Computed values

KMg4Bi3 [R-3m] by DFT-r2SCAN → orientationally averaged effective hole mass (harmonic average) 0.159 m0
Ca2CdZnSe4 [R3m] by DFT-r2SCAN → orientationally averaged effective hole mass (harmonic average) 0.538 m0
InGa2Al2N5 [R3m] by DFT-PBEsol → orientationally averaged effective hole mass (harmonic average) 0.606 m0, Voigt–Reuss–Hill shear modulus 91.86 GPa, Young's modulus E in the Hill approximation 235.2 GPa, elastic stiffness constant C11 324.1 GPa, elastic stiffness constant C12 109.6 GPa
In2MnSnS4 [I-42m] by DFT-HSE06 → orientationally averaged effective hole mass (harmonic average) 0.552 m0, largest local magnetic moment (spin contribution) 4.489 μ_B
HfSi3C4 [R3m] by DFT (LDA) → orientationally averaged effective hole mass (harmonic average) 0.686 m0
CaGa2Se4 [I422] by DFT-PBEsol → orientationally averaged effective hole mass (harmonic average) 0.582 m0, Voigt–Reuss–Hill shear modulus 21.46 GPa, Young's modulus E in the Hill approximation 54.06 GPa, elastic stiffness constant C11 50.82 GPa, elastic stiffness constant C12 30.42 GPa
CsKSb2SSe3 [P1] by DFT (LDA) (remark: doubtful) → orientationally averaged effective hole mass (harmonic average) 1.181 m0
Cs2Na2STe [P4mm] by HLE17 (remark: doubtful) → orientationally averaged effective hole mass (harmonic average) 1.484 m0
K2CdZrO4 [I-4] by vdW-DF3-opt2 (remark: doubtful) → orientationally averaged effective hole mass (harmonic average) 3.000 m0
Cu2Al2STe3 [C2] by DFT (LDA) → orientationally averaged effective hole mass (harmonic average) 0.279 m0
LaHSe2 [P21/m] by DFT-PBEsol (remark: doubtful) → orientationally averaged effective hole mass (harmonic average) 0.543 m0
Mg2Cd5Te7 [Imm2] by OFR2 → orientationally averaged effective hole mass (harmonic average) 0.276 m0
BaCaAsBr [R-3m] by DFT-PBEsol (remark: doubtful: two programs disagree under PBEsol) → orientationally averaged effective hole mass (harmonic average) 4.482 m0
Ba3SrLi3AgAs4 [Cm] by DFT-r2SCAN → orientationally averaged effective hole mass (harmonic average) 0.278 m0, Voigt–Reuss–Hill shear modulus 30.69 GPa, Young's modulus E in the Hill approximation 74.06 GPa, highest Gamma-point phonon wavenumber of the calculated cell 367.2 cm-1, E_mix (ref. Ba4Li3AgAs4 and Sr4Li3AgAs4, both Imm2) 5.994 meV/atom, VRH Poisson's ratio 0.207
NaAlPoTe [Ima2] by DFT-r2SCAN (remark: doubtful) → orientationally averaged effective hole mass (harmonic average) 0.659 m0
CsKRb2Te2 [P-3m1] by PBEsol+D3(BJ) → orientationally averaged effective hole mass (harmonic average) 0.437 m0